{"formula": "CuIrTi2", "sg": "P4/mmm", "xc": "r2SCAN", "reflectance (450 nm) [%]": 43, "reflectance (550 nm) [%]": 48, "reflectance (633 nm) [%]": 51, "reflectance (650 nm) [%]": 51}
{"formula": "As2Bi2Ca3Pd4", "sg": "P-3m1", "xc": "r2SCAN", "reflectance (450 nm) [%]": 43, "reflectance (550 nm) [%]": 56, "reflectance (633 nm) [%]": 54, "reflectance (650 nm) [%]": 53}